1. cluster of 4 In atoms on a MoSe2 monolayer, adsorption only, no surface reaction: PBEsol (remark: the same calculation in r2SCAN+rVV10 missed its lab check) energy of the heaped or upright form less the flat-lying form 0.58 eV
2. Ru in No. 194, (0001) cleavage through a layer of substitutional Cu on Ru sites, Γ_Cu = 15.79 nm⁻² (1 per primitive 2D cell), cell charge q = 0, cleaved between atomic planes spaced by 2.13 Å: r2SCAN rigid separation energy (at a rigid opening of 0.25 Å) 0.304 J/m², rigid separation energy (at a rigid opening of 0.45 Å) 0.785 J/m², rigid separation energy (at a rigid opening of 0.53 Å) 0.994 J/m², rigid separation energy (at a rigid opening of 0.65 Å) 1.307 J/m², rigid separation energy (at a rigid opening of 0.9 Å) 1.908 J/m², rigid separation energy (at a rigid opening of 1.4 Å) 2.790 J/m²
3. SnF3-NHSn(OH)3 + HCl reaction in water (Sn–N cleavage, cluster model of an oxidized Sn nitride surface), 3 additional explicit water molecules, 1 M preassociated etchant, incoming ligand binds to the metal first: ωB97M-V/SMD//B3LYP-D4 (remark: this method missed its lab check; rough, as its top isn't a saddle; the metal has fewer neighbors than in many solids, so may react far more easily than its film; the metal may hold too few waters; ωB97M-V's barriers on metals are below measured ones; forms with a further bridge, which can be much lower, were left out) gas-phase electronic part of the Gibbs energy barrier at 25 °C 75.1 kJ/mol, continuum solvation part of the Gibbs energy barrier at 25 °C 26.2 kJ/mol, zero-point part of the Gibbs energy barrier at 25 °C -4.5 kJ/mol, thermal enthalpy part of the Gibbs energy barrier at 25 °C -0.2 kJ/mol, entropic (-TΔS) part of the Gibbs energy barrier at 25 °C -0.1 kJ/mol
4. amorphous In-Ga-O with In:Ga = 1:2, O atom (bonded to 2 In and 1 Ga; 3.62 Å from the defect) at an O vacancy (charge 0; the missing O was bonded to 3 In and 1 Ga; nearest metals In at 1.7 Å, Ga at 2.1 Å, In at 2.3 Å, In at 2.4 Å and Ga at 3.0 Å): HSE06 on r2SCAN geometries (remark: such values missed their lab check; a learned potential made the glass) quadrupole coupling C_Q of ¹⁷O 4.49 MHz
5. monoclinic HfO2 in P21/c, Ag on Hf's site, charge -2, spin 1/2, about C1 symmetry, nucleus: O with 2 Hf at 1.97 to 2.07 Å and 1 Ag at 2.07 Å, 2.07 Å from the atom with the most spin: r2SCAN on HSE06 geometries (remark: in a test radical the isotropic part was over 25% off the all-electron value) isotropic ¹⁷O hyperfine coupling a -57.1 MHz, axial ¹⁷O hyperfine coupling b (A∥ = a + 2b) -18.5 MHz
6. C-type Y2O3, As_i center, most stable configuration on the diffusion path: PBEsol (remark: not checked against measurements) relaxation volume (charge +3, Fermi level at the valence band top) 12.3 Å³, relaxation volume (charge +3, Fermi level at the conduction band bottom) 24.5 Å³
7. CoSi2, (597) surface, fluorite structure, unreconstructed, terrace ending in a whole Si-Co-Si layer, vicinal to (111), lowest-energy edge termination in PBEsol at midway chemical potentials, whose least coordinated atom is Si with 5 neighbours, with 1 more Si atom per period than the crystal and its terraces would have: r2SCAN+rVV10 on rescaled PBEsol geometries (remark: not checked against measurements) work function 5.15 eV
8. Ni atom inserted into amorphous La2O3, charge state 0, averaged over the lowest-energy site in each cell: r2SCAN (remark: not checked against measurements; a learned potential made the glass; charge or spin leaves the guest in some cells; the glass settled further in some cells) solution energy (against bulk Ni) 1.07 eV, solution energy (against a free Ni atom) -3.52 eV
9. sapphire (Al2O3), Li_Al center, total spin moment of 1 μB in the -1 charge state and 0 μB in the -2 charge state: DD-r2SCAN (remark: such values missed their lab check) vertical emission energy if radiative (electron capture at charge -1) 5.90 eV, vertical photoionization energy (electron release from charge -2) 9.17 eV, vertical emission energy if radiative (hole capture at charge -2) 0.98 eV, vertical photoionization energy (hole release from charge -1) 4.25 eV
10. aqueous conversion of [Cd(C4H4O6)(OH)(H2O)2]⁻ (distorted octahedral, singlet, ligand bound by 2 alcohol OH and 1 carboxyl O, protonated at coordinated alcohol O ×2) to [Cd(C4H4O6)(OH)(H2O)]⁻ (tetrahedral, singlet, ligand bound by 1 alcohol OH and 1 carboxyl O, protonated at alcohol O and coordinated alcohol O), balanced by liquid water; ligand, in any protonation state: L-tartrate: r2SCAN-D4/SMD//B3LYP-D4 with no outer waters (remark: not checked against measurements) standard Gibbs energy change at 25 °C 8.3 kJ/mol
11. w-AlN with 6.25% Hf and 2.08% compensating vacancies on the cation sublattice, (0001) layer, -2% biaxial strain, one quasi-random Al44Hf3N48 structure, lowest polarization-inversion path found with no constraint on the path, 48 formula units: r2SCAN (remark: not checked against measurements) switching barrier 79.1 meV per formula unit
12. (101)-oriented alpha-cristobalite SiO2 with a silanol number of 4.9 OH/nm2 (all single silanols), reaction Sn-O-H* + GaMe3 → Sn-O-GaMe2* + CH4 (next cycle's ligand exchange; following O-H* + SnCl4 → O-SnCl3* + HCl and then O-SnCl3* + H2O → O-SnCl2(OH)* + HCl and then O-SnCl2(OH)* + H2O → O-SnCl(OH)2* + HCl and then O-SnCl(OH)2* + H2O → O-Sn(OH)3* + HCl; the grafted Sn is bonded to one O and one OH of the surface), simulation cell of area 1.63 nm²: transition-state theory on HSE06-D3(BJ)//r2SCAN+rVV10 (remark: r2SCAN+rVV10 missed its lab check on barriers; the starting surface has a lower form) log10 of the rate of crossing the barrier in s⁻¹ (from the gas at 1 Torr, per free site, 100 °C) 2.4, log10 of the rate of crossing the barrier in s⁻¹ (from the gas at 1 Torr, per free site, 200 °C) 2.0, log10 of the rate of crossing the barrier in s⁻¹ (from the gas at 1 Torr, per free site, 300 °C) 1.7, log10 of the rate of crossing the barrier in s⁻¹ (from the gas at 1 Torr, per free site, 400 °C) 1.6, log10 of the rate constant of crossing the barrier in s⁻¹ (from the adsorbed state, 100 °C) 2.4, log10 of the rate constant of crossing the barrier in s⁻¹ (from the adsorbed state, 200 °C) 4.5
13. polar orthorhombic (Pca21) ZrO2 with Sc on 12.5% of the cation sites and compensating vacancies on 3.12% of the O sites, in-plane lattice fixed to the polar phase's (001) plane at -2% biaxial strain, most stable orientation of this phase, one Zr28Sc4O62 special quasirandom structure: PBEsol (remark: not checked against measurements) shortest edge of the pseudocubic cell 4.952 Å, middle edge of the pseudocubic cell 5.114 Å, longest edge of the pseudocubic cell 5.258 Å
14. BN in No. 216, O_N–H_i, charge +1, spin 1/2, about C3v symmetry, nucleus: H with 1 O at 1.14 Å and 1 B at 1.22 Å, part of the defect and with the most spin: r2SCAN on HSE06 geometries (remark: this charge is never the stable one) isotropic ¹H hyperfine coupling a 439 MHz, axial ¹H hyperfine coupling b (A∥ = a + 2b) 54.1 MHz, net spin on the atom (in its Voronoi cell) 0.281 electrons
15. elementary step Rh(CH2CHCH2)(CO)2* → Rh(CH2CHCH)(CO)2* + H* on RhAl(110) (Al/Rh termination, CH2CHCH2 precoverage 2.0 nm⁻²), A = 1.01 nm²: optB88-vdW//rev-vdW-DF2 (remark: the same calculation in rev-vdW-DF2 missed its lab check on clean surfaces' barriers) activation barrier from the adsorbed reactant 1.09 eV, energy of the transition state relative to the gas-phase reactant -1.70 eV, energy of the transition state less that on the clean surface, both relative to the gas 0.01 eV
16. heavily doped ZnTe (F-43m) with 1.56% substitution of Zn by In ([In] = 2.8×10²⁰ cm⁻³), neutral dopants in a periodic supercell, lattice constants fixed at the undoped r2SCAN+rVV10 values, without SOC: LAK on r2SCAN geometries (remark: not checked against measurements) theoretical mean energy of the majority-spin impurity band in the gap (above the valence band edge) 1.79 eV, theoretical bottom of the majority-spin impurity band in the gap (above the valence band edge) 1.58 eV, theoretical top of the majority-spin impurity band in the gap (above the valence band edge) 1.85 eV, filling of the majority-spin impurity band in the gap 100 %, share on In of the majority-spin impurity band in the gap 32 %, share on In's neighbors of the majority-spin impurity band in the gap 50 %